[RPBE on r²SCAN geometries] clean monoclinic HfO2(-111) surface, one impact of a neutral 25 eV C atom, normal incidence, impact line 0.80 Å from an O atom 1.2 Å below the top and 1.59 Å from a Hf atom 1.2 Å below the top, slab at 0 K (remark: not checked against measurements; one trajectory, not a mean): lasting energy change (of the relaxed slab holding the C and whatever left it, at rest, over the untouched slab and the free projectile) = -3.13 eV
[PBEsol on r²SCAN geometries] reconstructed clean β-Si3N4(0001), one impact of a neutral 25 eV O atom, along the surface normal, targeted 0.1 Å off the highest Si atom, path 0.10 Å from Si (0.6 Å below the top) and 1.66 Å from N (at the top), 0 K slab (remark: not checked against measurements; one trajectory, not a mean): lasting energy change (of the relaxed slab and whatever left it, at rest, over the untouched slab and the free projectile) = 3.12 eV
[r²SCAN+rVV10 on r²SCAN geometries] bare Si0.5Ge0.5(100), with buckled dimers (p(2×2)), one impact of a neutral 50 eV Ar atom, incident at 55° from the normal, on a line that passes 1.65 Å from Ge at the top and 1.99 Å from Ge 1.5 Å below the top, slab at 0 K (remark: not checked against measurements; not converged with the k-mesh; one trajectory, not a mean): lasting energy change (of the relaxed slab and whatever left it, at rest, over the untouched slab and the free projectile) = 2.80 eV
[DFT-r2SCAN] adsorbate-free buckled-dimer Ge(100)-p(2×2) surface, one impact of a neutral 15 eV Ar atom, at normal incidence, aiming point 0.1 Å from the highest Ge atom, line of incidence 0.10 Å from surface Ge and 1.87 Å from Ge at a depth of 1.6 Å, substrate at 0 K (remark: not checked against measurements; the slab is thin for this impact; not converged with the k-mesh; one trajectory, not a mean): lasting energy change (of the relaxed slab and whatever left it, at rest, over the untouched slab and the free projectile) = 5.32 eV
[DFT-r2SCAN] GaN(0001) partially Cl-terminated, 3 Cl to every 4 top-layer Ga, one impact of a neutral 15 eV Ar atom, straight down the normal, aimed 1.42 Å off the Cl atom sitting 1.8 Å above the top and 0.16 Å off the Ga atom sitting 0.1 Å below the top, slab at 0 K (remark: not checked against measurements; one trajectory, not a mean; too near zero to tell its sign): lasting energy change (of the relaxed slab and whatever left it, at rest, over the untouched slab and the free projectile) = 0.00 eV